Simulation summary

Si, doped with 10^15.3 cm⁻³ Tl, grown at 900 °C; VASP (PBEsol with hybrid band edges); common logarithm of the number of holes per cubic centimeter 15.27; acceptor transition level relative to the VBM 0.143 eV; supersaturation Δμ 0.555 eV
Al-doped 4H-SiC (N_Al = 10^20.68 cm⁻³, T_growth = 2200 °C, anion share = 1); our DFT code (r2SCAN); common logarithm of the number of holes per cubic centimeter 20.68; log10 of the compensating charge concentration in cm⁻³ 17.24; log10 dopant solubility [cm^-3] 20.65; supersaturation Δμ 0.0285 eV
gallium-doped germanium with a dopant concentration of 10^20.45 cm⁻³, grown at 600 °C under a hydrogen partial pressure of 10^−4 bar and subsequently annealed at 600 °C; VASP (PBEsol with hybrid band edges); common logarithm of the number of holes per cubic centimeter 20.45; acceptor transition level relative to the VBM 0.00817 eV
WSe2 with 30% WS2, doped with 10^20.7 cm⁻³ Nb, grown at 950 °C with anion share 0.7; our DFT code (r2SCAN); common logarithm of the number of holes per cubic centimeter 20.70; acceptor transition level relative to the VBM 0.0905 eV; supersaturation Δμ -0.141 eV
4H-SiC, doped with 10^18.85 cm⁻³ Al, grown at 2100 °C with anion share 1 and 10^−1 bar of hydrogen; VASP (PBEsol with hybrid band edges) (remark: hydrogen from H2 or its compound with the anion, whichever gives it the lower chemical potential); common logarithm of the number of holes per cubic centimeter 16.51; acceptor transition level relative to the VBM 0.354 eV; supersaturation Δμ -1.11 eV
WSe2 doped to 10^20.4 cm⁻³ with niobium and grown at 1000 °C with the anion chemical potential a fraction 0.7 of the way from the anion-poor to the anion-rich limit; VASP (PBEsol with hybrid band edges); common logarithm of the number of holes per cubic centimeter 20.40; log10 dopant solubility [cm^-3] 20.78; supersaturation Δμ -0.224 eV
SnS doped to 10^20.2 cm⁻³ with lithium, grown at 400 °C in 10^−2.5 bar of hydrogen with the anion chemical potential a fraction 1 of the way from the anion-poor to the anion-rich limit, and subsequently annealed at 275 °C; VASP (PBEsol with hybrid band edges) (remark: hydrogen from H2 or its compound with the anion, whichever gives it the lower chemical potential); common logarithm of the number of holes per cubic centimeter 20.19; acceptor transition level relative to the VBM 0.00139 eV; log10 dopant solubility [cm^-3] 19.73; supersaturation Δμ 0.159 eV
GaAs–GaSb alloy (50% GaSb) doped with Zn to 10^19.3 cm⁻³ and grown at 550 °C at anion share 0.3; VASP (PBEsol with hybrid band edges); common logarithm of the number of holes per cubic centimeter 19.30; acceptor transition level relative to the VBM 0.0165 eV; log10 of the compensating charge concentration in cm⁻³ 14.24; log10 dopant solubility [cm^-3] 19.58; supersaturation Δμ -0.100 eV
GaSb, doped with 10^19 cm⁻³ Zn, grown at 700 °C with anion share 0; VASP (PBEsol with hybrid band edges); common logarithm of the number of holes per cubic centimeter 19.23; acceptor transition level relative to the VBM 0.0107 eV; supersaturation Δμ -0.449 eV
GaAs doped to 10^18 cm⁻³ with beryllium and grown at 1000 °C with the anion chemical potential a fraction 0.7 of the way from the anion-poor to the anion-rich limit; VASP (PBEsol with hybrid band edges); common logarithm of the number of holes per cubic centimeter 17.95; log10 of the compensating charge concentration in cm⁻³ 16.43; log10 dopant solubility [cm^-3] 20.65; supersaturation Δμ -1.28 eV
SnSe doped to 10^18.44 cm⁻³ with thallium and grown at 250 °C with the anion chemical potential a fraction 1 of the way from the anion-poor to the anion-rich limit; HSE (33% exact exchange) defect energies in mass action; common logarithm of the number of holes per cubic centimeter 18.44; log10 of the compensating charge concentration in cm⁻³ 12.27
ZnTe doped with sodium (10^15.4 cm⁻³) and chlorine (10^16 cm⁻³) at a growth temperature of 475 °C and an anion share of 0.45; our DFT code (r2SCAN); common logarithm of the number of holes per cubic centimeter 16.45; acceptor transition level relative to the VBM 0.0447 eV; log10 of the compensating charge concentration in cm⁻³ 15.87; supersaturation Δμ 0.317 eV